DFT results

Crystal	Symmetry	Case	Method	Result
In6PN5	P31m	-	DFT-r2SCAN	average volume per atom 17 A^3/atom
Ge2SSe	-	nanosheet, +4% uniaxial strain along a shortest lattice vector	DFT-PBEsol	electron affinity χ 3.6 eV
SrZn2Ge2	I4/mmm	-	DFT-r2SCAN	heat of formation -0.4 eV atom⁻¹
NiIn2SnO6	P-6m2	-	PET-OMat-S (machine-learned potential)	average volume per atom 13 A^3/atom
CO2	P3121	-	r²SCAN+D3(BJ)-ATM	theoretical minimum direct band gap 7.235 eV
In2AlSb3	I-4m2	+0.5% biaxial strain in the (001) plane	DFT-r2SCAN	ΔE vs. the undeformed cell 0.373 meV per atom; mean in-plane stress (negative in compression) 0.355 GPa
Si4GeC2Sn	Pm	-	GFN1-xTB (tight binding)	average volume per atom 17 A^3/atom
NaAgZnO2	I4mm	at 7.5 GPa	LAK	theoretical electronic band gap 0.0 eV